Computed values

| formula | space group | case | theory | remark | anisotropic ¹⁹³Ir hyperfine constant b (A∥ = a + 2b) [MHz] |
|---|---|---|---|---|---|
| bixbyite In2O3 | Ia-3 | Ir on In's site, charge +1, spin 1/2, on the In site with 6 O at a mean 2.18 Å, about Ci symmetry, nucleus: Ir with 6 O at 2.00 to 2.06 Å, part of the defect and with the most spin | DD-PBE0 on HSE06 geometries | transition-metal guests' couplings missed their lab check; the orbital term is left out, and may be large; the isotropic part lacks core polarization | -23.6 |
| tetragonal TiSrO₃ | No. 140 | Ir_Ti defect, charge +2, spin 3/2, about C1 symmetry, nucleus: Ir with 6 O at 1.89 to 1.92 Å, part of the defect and with the most spin | r²SCAN on HSE06 geometries | transition-metal guests' couplings missed their lab check; some of the distortion may be the host's own; the orbital term is left out, and may be large; the isotropic part lacks core polarization; in a test radical the isotropic part was over 25% off the all-electron value | 0.04 |
| wurtzite AlN | P63mc | Ir on Al's site, charge -1, spin 3/2, about C3v symmetry, nucleus: Ir with 4 N at 2.10 to 2.14 Å, part of the defect and with the most spin | HSE | transition-metal guests' couplings missed their lab check; the orbital term is left out, and may be large; the isotropic part lacks core polarization; in a test radical the isotropic part was over 25% off the all-electron value | 1.36 |
| 4H-SiC | No. 186 | Ir_Si defect, 4H polytype, charge -2, spin 3/2, on the hexagonal site of Si, about C3v symmetry, nucleus: Ir with 4 C at 2.06 to 2.08 Å, part of the defect and with the most spin | DD-PBE0 on HSE06 geometries | transition-metal guests' couplings missed their lab check; the orbital term is left out, and may be large; the isotropic part lacks core polarization | -0.71 |